Computed values

crystal  space group  theory  remark  E_mix (ref. Cu2GaAlSe4 and Cu2GaAlS4, both I-4) [meV/atom]
AlGaCu2SeS3  P1  r²SCAN+D3(BJ)  doubtful: it includes the strain energy of another functional's geometry  4.619